Calculated properties

Calculations on Fe(Pd) (site 3 of 4) in HfPd9Zn2 in P4/mmm (1 in 18) with r2SCAN+rVV10 yield a ΔE_sub of -0.11 eV.
As measured, InSb (F-43m) has a band gap of 0.17 eV (sphalerite, 300 K, direct). With LDA (VWN), we obtain for indium antimonide-I a calculated bandgap of 0.00 eV.
With DFT-r2SCAN, we obtain for Ca3La6BC2Sn3 in C2/m an average DOS within approximately ±0.4 eV of the Fermi level of 0.435 states/eV per atom and an enthalpy of mixing ΔH_mix from the P4/mmm end members CaLa2CSn and CaLa2BSn of 9.031 meV atom⁻¹.
Calculations on Ga6Al2P2SiSb5 in P1 (close pair) with DFT-r2SCAN yield a minimum distance between the two silicon atoms of 4.043 angstrom.
Calculations on NbRuC in P4/nmm with DFT-r2SCAN yield an elastic stiffness c33 of 514.2 GPa, an elastic stiffness c44 of 154.3 GPa, a ν (Hill average) of 0.252, a vL (polycrystal) of 7.452 km/s, a speed of sound (shear waves, polycrystal) of 4.290 km/s and a Debye temperature from elastic constants of 615.0 K.
Calculations on the (10-10) surface of Y3Ir2AgIn3 in P-62m (6.6 Å film) with DFT-PBEsol yield a surface energy per unit area of 1.47 J/m2.
Calculations on a sheet of VSn2Se6 in R-3 (1 layer) with TM (remark: not the ground state; doubtful: it includes the strain energy of another functional's geometry) yield a formation energy from the elements of -0.43 eV per atom.
With DFT-HSE06, we obtain for Cu(Co) (site 2 of 3) in Y2FeCo3Si4 in P-4m2 (1 in 12) a ΔE_sub of 0.86 eV.
Calculations on a (1 1 0) slab of TiMnRh2 in P4/mmm (4.3 Å film) with DFT-PBEsol yield an E_vac − EF of 4.53 eV.
Calculations on Ga(Al) (13-fold site) in Mn3Al10 in P6_3/mmc (1 in 20) with DFT-r2SCAN yield an average DOS within approximately ±0.4 eV of the Fermi level of 0.389 states/eV per atom, a spin polarisation in the vicinity of the Fermi level of -14.23 %, a net magnetic moment of the simulation cell (spin only) of 10.69 μ_B and a highest spin moment of any atom of 2.138 μ_B.
Calculations on Re(Mn) in LaYMn4Si4 in P4/mmm (1 in 12) with DFT-r2SCAN yield a ΔE_sub of -0.21 eV.
Calculations on a (11-20) slab of BaYZn2Ge2 in P-3m1 (4.2 Å film) with DFT-HSE06 yield an E_vac − EF of 3.16 eV.
With HISS, we obtain for a (0 1 0) slab of Hg3S2Se in Cc (19.0 Å film) a calculated bandgap of 1.10 eV.
With DFT-r2SCAN, we obtain for a nanosheet of Ge9S9AsSe8 (middle pair) (remark: doubtful: the cells may differ in a second way, such as a distortion that only some of them made, so their differences needn't come from the stated change) an energy of the pair relative to the two isolated defects of -0.775 eV.
With DFT-HSE06, we obtain for ordered MgAl0.5Ga1.5S2Se2 in P1 a CBM effective mass of 0.25 m_0.
With r2SCAN-L, we obtain for HfTi2NbN4 in Cmmm an average DOS within approximately ±0.4 eV of the Fermi level of 0.432 states/eV per atom.